Computed values

- CaY2CuAu2In3 in Amm2, #38, 197Au Mössbauer parameters: r²SCAN quadrupole splitting (QS) at the Au site 2.58 mm/s, main component V_zz of the EFG tensor at Au 24.1 ×10²¹ V/m², asymmetry parameter η of the Au EFG tensor 0.24
- La3NiGaS7 in P63: r²SCAN mean-field ordering temperature 117 K, Weiss temperature -116 K
- HfTiZn2In in Amm2, #38: r²SCAN energy above the convex hull 33 meV atom⁻¹
- rhombohedral Ba2BiSbO6, Bi-on-Ba antisite defect, optimal growth conditions for forming the defect: r²SCAN with HSE06 band edges (remark: further charges may be stable) formation energy for E_F in the middle of the band gap 1.01 eV
- Y3IrPtAgIn3 in P-6, #174, 193Ir Mössbauer parameters: r²SCAN quadrupole splitting (QS) at the Ir site 6.42 mm/s, main component V_zz of the EFG tensor at Ir 41.6 ×10²¹ V/m², asymmetry parameter η of the Ir EFG tensor 0.00
- Cr2FeNi in Cmm2: r²SCAN formation energy from the elements 0.10 eV per atom
- Li5TaO5 in C2/m, Tm on Li's site, site 4i at 0.29 0 0.15, in the growth that favours it most: r²SCAN with HSE06 band edges (remark: further charges may be stable) formation energy for E_F in the middle of the band gap -0.80 eV
- ordered Mg0.5Zn0.5Se in Pmn21, #31, Mg interstitial, optimal growth conditions for forming the defect: r²SCAN+rVV10 with HSE06 band edges (remark: further charges may be stable) defect formation energy at the valence band maximum (q = +1) 0.47 eV, defect formation energy at the valence band maximum (q = 0) 2.30 eV, defect formation energy at the valence band maximum (q = -1) 5.91 eV, defect formation energy at the valence band maximum (q = -2) 9.19 eV
- Cu3PtO6 in R3, #146: r²SCAN √⟨u²⟩ per Cartesian component for Cu at 298 K 0.066 Å, √⟨u²⟩ per Cartesian component for Pt at 298 K 0.056 Å, √⟨u²⟩ per Cartesian component for O at 298 K 0.076 Å
- Li3MnCr2Se6 in C2/m, #12: r²SCAN + spin-orbit coupling magnetic anisotropy energy (MAE) 0.19 meV per magnetic atom
- La2Pt2Cu in Immm, #71: r²SCAN asymmetry parameter η of the La EFG tensor 0.28, main component V_zz of the EFG tensor at Pt 39.5 ×10²¹ V/m², asymmetry parameter η of the Pt EFG tensor 0.30
- NbCo4Ga3 in R-3m, #166: r²SCAN + spin-orbit coupling orbital magnetic moment of niobium with spins along the a axis 0.004 μ_B
- Fe(SeO4)F in C2/c, #15: r²SCAN + spin-orbit coupling m_orb(Fe) for M ∥ b 0.014 μ_B, Fe orbital magnetic moment (spin quantization axis along [302]) 0.013 μ_B
- ZnMnWO6 in P42nm: r²SCAN + spin-orbit coupling manganese orbital moment m_orb for S ∥ c -0.018 μ_B, orbital magnetic moment of manganese with spins along the a axis -0.022 μ_B
- Ca4Ta2O9 in P21/c, #14, Ca interstitial, optimal growth conditions for forming the defect: r²SCAN with HSE06 band edges (remark: further charges may be stable) formation energy for E_F in the middle of the band gap 1.40 eV
- ordered Mg0.2Zn0.8Se in P3m1, #156, n-type conduction: r²SCAN + spin-orbit coupling absolute Seebeck coefficient S(T = 300 K) at doping level N = 1e+18 cm⁻³ -247 μV/K, absolute Seebeck coefficient S(T = 300 K) at doping level N = 1e+19 cm⁻³ -86 μV/K, absolute Seebeck coefficient S(T = 300 K) at doping level N = 1e+20 cm⁻³ -25 μV/K
- BaAuPuTe3 in Cmcm, #63: r²SCAN+rVV10 magnitude of C_Q(Au) 81.9 MHz, highest Au NQR frequency 44.9 MHz
- Y2IrSb in Amm2, #38: r²SCAN main component V_zz of the EFG tensor at Ir 24.7 ×10²¹ V/m², asymmetry parameter η of the Ir EFG tensor 0.23, magnitude of C_Q(Ir) 487 MHz, highest Ir NQR frequency 246 MHz
- NbAuAl in I4mm, #107: r²SCAN magnitude of C_Q(Au) 102 MHz, highest Au NQR frequency 51.2 MHz
- Sc2GeS4 in Pnma, #62: r²SCAN + spin-orbit coupling n_i at 600 K 1.6e+14 per cm³
- Li2ZnSnSe4 in Pc: r²SCAN + spin-orbit coupling S (undoped, highest-σ direction, 900 K) -715 μV/K, intrinsic thermopower along the second most conductive direction at 900 K -287 μV/K, S (undoped, third-best conducting axis, 900 K) 317 μV/K
- GeAsP in C2, #5: r²SCAN+rVV10 √⟨u²⟩ per Cartesian component for Ge at 298 K 0.100 Å, √⟨u²⟩ per Cartesian component for As at 298 K 0.104 Å, √⟨u²⟩ per Cartesian component for P at 298 K 0.104 Å
- BaZnAsF in P4/nmm, #129, F-on-As antisite defect: r²SCAN with HSE06 band edges (remark: further charges may be stable) E_ZPL (electron capture, initial charge +1) 0.64 eV, reorganisation energy λ for electron capture by a centre of charge +1 0.69 eV, mean phonon energy of the q → q − 1 electron-capture transition with q = +1 13 meV, Huang–Rhys factor S (lower bound, electron capture, q = +1) 51.7, classical barrier for nonradiative electron capture in the +1 charge state 0.00 eV
- alpha-manganese sulfate: r²SCAN + spin-orbit coupling MAE per unit volume 0.052 MJ/m³, magnetic anisotropy energy (MAE) 0.024 meV per magnetic atom